DFT results

Y2Ag2Ga (Cmmm, #65); HSE06; bulk modulus K 68 GPa
CoInSb (F-43m, #216); MACE-MPA-0 (machine-learned potential); bulk modulus K 75 GPa
SrPbWO6 (P312, #149); PET-OMat-S (machine-learned potential); bulk modulus K 78 GPa
CaPtN (P42/mmc, #131); HSE06; bulk modulus K 114 GPa
GaVO4 (I-4); PBEsol; bulk modulus K 9 GPa
YScSbAsO8 (I-4m2, #119); PBEsol; bulk modulus K 145 GPa
Cu2InScSe3S (P1, #1); PBEsol; bulk modulus K 66 GPa
Ga2TaNbO8 (P2); HSEsol+SOC; bulk modulus K 232 GPa